[r2SCAN meta-GGA] half-Heusler LiMgSb: calculated smallest valence-to-conduction band separation at the same k-point = 2.40 eV
[linear response in PBEsol] B1 titanium carbide: λ = 0.20
[PBEsol with the coupling to phonons] Ba5Al5Pb (P-6m2): Sommerfeld coefficient = 13.31 mJ/(mol K²)
[r2SCAN+rVV10] Y6PdBr10 (P-1): volume per atom = 30.8 Å3/atom